Crystal & Symmetry & Theory & Average DOS within approximately ±0.4 eV of the Fermi level [states/eV per atom] & ΔH$_{mix}$ relative to SnGe$_3$ (P3m1) and SnSi$_3$ (P3m1) [meV per atom] \\
\hline
Sn$_3$Si$_5$Ge$_4$ & P31m & DFT (PBEsol) & 0.121 & 15.80 \\